{"compound": "half-Heusler SnNiZr", "system": "pair: Sn Zr", "method": "PET-OMATPES, in a cluster expansion on structures that the potential relaxed and DFT didn't", "remark": "or higher", "disordering temperature from a cluster expansion fitted to a machine-learning potential [K]": 4000, "onset temperature of the fully disordered phase (ML-potential cluster expansion) [K]": 4000}